Simulation summary

r2SCAN+rVV10 run on NaBr(100) covered by cubic CsPbBr3(100) finished: work of separation = 0.374 J/m², shortest distance across = 3.07 Å, interface dipole = 0.192 eV
r2SCAN+rVV10 run on BaNiF6(11-20) covered by ThCu2P2(0001) finished: work of separation = 0.775 J/m², shortest distance across = 2.04 Å, interface dipole = -2.25 eV
r2SCAN+rVV10 run on I4/mmm K2HgO2(101) on P42/mnm MgF2(100), fit 2 finished: work of separation = 0.399 J/m², shortest distance across = 2.01 Å, interface dipole = -3.12 eV
r2SCAN+rVV10 run on Sr3As4(010) covered by La2TiO5(001) finished: work of separation = 1.03 J/m², shortest distance across = 1.86 Å, interface dipole = -1.04 eV
r2SCAN+rVV10 run on hexagonal CdS(11-20) covered by Ba2ZrS4(001) finished: work of separation = 0.887 J/m², shortest distance across = 2.63 Å, interface dipole = -2.09 eV
r2SCAN+rVV10 run on Ca2Pt3O8(0001) covered by TiB2(0001) (remark: this method failed a lab check: work of separation) finished: work of separation = 6.49 J/m²
r2SCAN+rVV10 run on I4/mcm Ba3TiS5(001) on C2/m Ga2O3(100) finished: work of separation = 0.768 J/m², shortest distance across = 2.25 Å, interface dipole = -0.934 eV
r2SCAN+rVV10 run on C2/m BaBiO3(111) on R-3m RbTbS2(10-14) finished: work of separation = 0.999 J/m², shortest distance across = 1.68 Å, interface dipole = 0.0946 eV
r2SCAN+rVV10 run on Cu(110) covered by PrHg(110), fit 4 finished: work of separation = 2.44 J/m², shortest distance across = 2.59 Å, contact potential = -1.11 eV
r2SCAN+rVV10 run on NbSb2(20-1) covered by Ag(100) finished: work of separation = 1.59 J/m², shortest distance across = 2.66 Å, contact potential = -0.543 eV
r2SCAN+rVV10 run on Ca2Si(001) covered by Co2MnSi(211) (remark: this method failed a lab check: work of separation) finished: work of separation = 2.12 J/m²
r2SCAN+rVV10 run on Fm-3m LaMg3(110) on Fm-3m CaF2(110) (remark: this method failed a lab check: work of separation) finished: work of separation = 0.686 J/m²
r2SCAN+rVV10 run on P63/mmc Nb2GaC(10-10) on Fm-3m Cu(110), fit 2 finished: work of separation = 2.89 J/m², shortest distance across = 1.96 Å, contact potential = -0.355 eV
r2SCAN+rVV10 run on AlInAs2(001) [zincblende (100)] covered by BaWO4(001) finished: work of separation = 0.769 J/m², shortest distance across = 2.39 Å, interface dipole = -0.992 eV
r2SCAN+rVV10 run on Pnma YCuS2(001) on F-43m GaAs(111)A, fit 3 finished: work of separation = 0.576 J/m², shortest distance across = 2.33 Å, interface dipole = -0.259 eV
r2SCAN+rVV10 run on Ta(100) covered by In(001) finished: work of separation = 2.93 J/m², shortest distance across = 2.99 Å, contact potential = -0.0672 eV